Crystal & Symmetry & System & Method & Electron work function [eV] \\
\hline
orthorhombic CaAs$_{2}$ & Pnma, No. 62 & (001)-oriented surface, d$_{slab}$ = 15.5 Å & DFT (LDA) & 3.75 \\
orthorhombic Y$_{6}$PtZn$_{5}$ & Cmmm, No. 65 & (010)-oriented surface, d$_{slab}$ = 7.4 Å & DFT-PBEsol & 3.63 \\
orthorhombic Co$_{3}$Ni & Pmmn, No. 59 & (100)-oriented surface, d$_{slab}$ = 4.0 Å & PBEsol+SOC & 5.12 \\
orthorhombic Ni$_{2}$VP$_{3}$ & Pmc2$_{1}$, No. 26 & (010)-oriented surface, d$_{slab}$ = 8.6 Å & DFT-PBEsol & 4.80 \\